Calculated properties

Task: estimate the GGA-PBE result for the Hf₂CSi(100) surface (Pmn2₁) (6.4 Å thick layer) (remark: doubtful: it includes the strain energy of another functional's geometry).
Answer: surface energy 2.06 J/m2

Task: estimate the PET-MAD-S 1.6 (machine-learned potential) result for the (001) surface of SrZrO3 (Pnma) (8.6 Å film).
Answer: surface energy 1.36 J/m2

Task: estimate the AM05 result for the wurtzite BP(101̄0) surface (8.3 Å thick layer) (remark: doubtful: it includes the strain energy of another functional's geometry).
Answer: surface energy 1.73 J/m2

Task: estimate the GGA-PBEsol result for the ordered Ta₀.₅Nb₀.₅C(101̄0) surface (P3̄m1) (10.8 Å thick layer).
Answer: surface energy 2.25 J/m2

Q: What does PET-MAD-S 1.6 (machine-learned potential) give for a (101̄0)-oriented surface of tantalum niobium nitride TaNb₂N₃ (R32) (7.4 Å thick layer)?
A: The surface energy is 3.38 J/m2.

Task: estimate the MEAM (force field) result for the fcc Pd(111) surface (6.8 Å thick layer).
Answer: surface energy 1.43 J/m2
Measurements on Pd (fcc, Fm-3m) find a mean surface energy of 2.1 J/m².

Task: estimate the GGA-PBE result for a (112̄0)-oriented surface of gallium aluminum arsenide Ga₂AlAs₃ (P3m1) (10.2 Å thick layer).
Answer: surface energy 0.62 J/m2

Task: estimate the r²SCAN result for the (001) surface of FePdSi2 (P21) (18.7 Å film) (remark: doubtful: it includes the strain energy of another functional's geometry).
Answer: surface energy 1.68 J/m2

Q: What does DFT-LDA give for a (101̄0)-oriented surface of mercury sulfide HgS (P6₃mc) (11.0 Å thick layer)?
A: The surface energy is 0.43 J/m2.

Task: estimate the GGA-PBEsol result for the orthorhombic Cd₂SnO₄(010) surface (9.9 Å thick layer).
Answer: surface energy 0.93 J/m2

Q: What does MACE-MPA-0 (machine-learned potential) give for a (010)-oriented surface of niobium oxide Nb₂O₅ (Pmmn) (6.5 Å thick layer)?
A: The surface energy is 0.70 J/m2.

Task: estimate the PET-MAD-S 1.6 (machine-learned potential) result for the intermetallic Hf₄PdCd(100) surface (C2/m) (5.9 Å thick layer).
Answer: surface energy 2.86 J/m2

Q: What does PET-OMAD-S (machine-learned potential) give for the (110) surface of zinc-blende AlP (F-43m) (13.5 Å film)?
A: The surface energy is 1.02 J/m2.

Task: estimate the r2SCAN+rVV10 result for the AlB2-type ZrB₂(112̄0) surface (P6/mmm) (7.9 Å thick layer) (remark: doubtful: it includes the strain energy of another functional's geometry).
Answer: surface energy 3.81 J/m2

Q: What does rSCAN give for the (110) surface of Cu4Zn (I4/m) (12.3 Å film) (remark: doubtful: it includes the strain energy of another functional's geometry)?
A: The surface energy is 1.79 J/m2.

Task: estimate the PET-OMAD-S (machine-learned potential) result for the intermetallic InBi(100) surface (P4/nmm) (14.9 Å thick layer).
Answer: surface energy 0.45 J/m2